Simulation summary

When Na2ThSnS4 [P2/m] is calculated with PBEsol, the hole mass (harmonic mean over directions) is 0.755 m_e, the shear modulus (Hill average) is 23.73 GPa, the Young's modulus (Hill average) is 59.80 GPa, the Poisson's ratio (Hill average) is 0.260 and the longitudinal speed of sound in a polycrystal is 4.013 km/s.